Simulation summary

Formula  Space group  Case  Functional  Result  measured
tetragonal KMg₂BiTe  I4mm, no. 107  temperature: 300  r2SCAN+rVV10  thermal-conductivity-weighted median phonon mean free path at 300 K from r2SCAN BTE calculations 12.1 nm  -
monoclinic FePSe  P2₁/c, no. 14  temperature: 300  r²SCAN  thermal-conductivity-weighted median phonon mean free path at 300 K from r2SCAN BTE calculations 86.9 nm  -
ZnPbP14  Pnma  -  r²SCAN  thermal-conductivity-weighted median phonon mean free path at 300 K from r2SCAN BTE calculations 19.2 nm; four-phonon scattering fraction for heat-carrying modes at 300 K from the Boltzmann transport equation with r2SCAN 7 %  -
TmPtOS2Cl  P-3m1  -  r2SCAN+rVV10  thermal-conductivity-weighted median phonon mean free path at 300 K from r2SCAN BTE calculations 156.1 nm; κ_L (avg., isotopically pure, 300 K, r2SCAN-BTE) 42.96 W/mK; four-phonon scattering fraction for heat-carrying modes at 300 K from the Boltzmann transport equation with r2SCAN 5 %; κ_lat along the highest-conductivity axis (T = 300 K, r2SCAN+rVV10) 62.7 W/mK; lattice contribution to the thermal conductivity along a at 300 K (Boltzmann transport, r2SCAN functional) 62.68 W/mK; lattice thermal cond. κ_latt ∥ b (T = 300 K, r2SCAN, Boltzmann eq.) 62.68 W/mK  -
trigonal CuScS₂  P3m1, no. 156  temperature: 300  r²SCAN  thermal-conductivity-weighted median phonon mean free path at 300 K from r2SCAN BTE calculations 64.1 nm  -
rock-salt KCl  -  -  r2SCAN+rVV10  thermal-conductivity-weighted median phonon mean free path at 300 K from r2SCAN BTE calculations 12.9 nm; κ_L (avg., isotopically pure, 300 K, r2SCAN-BTE) 7.01 W/mK; four-phonon scattering fraction for heat-carrying modes at 300 K from the Boltzmann transport equation with r2SCAN 30 %; lattice thermal conductivity along the most conductive direction at 300 K (BTE, r2SCAN) 6.90 W/mK; lattice contribution to the thermal conductivity along a at 300 K (Boltzmann transport, r2SCAN functional) 6.90 W/mK; lattice thermal cond. κ_latt ∥ b (T = 300 K, r2SCAN, Boltzmann eq.) 6.90 W/mK  thermal conductivity 7 W/(m K) (273 K)